Computed values

* orthorhombic BaSi2 in Pnma, Ti substituting for Ba (9-fold site), 1 in 8: r²SCAN+SOC net spin moment of the cell 1.997 μB, largest spin moment on one atom 1.524 μB, largest orbital moment on one atom, in size 0.029 μB